LiN3 (C2/m) | r²SCAN+rVV10 | ΔE<sub>f</sub>: -0.21 eV/atom [lab value: formation enthalpy = 10.8 kJ/mol (298 K)]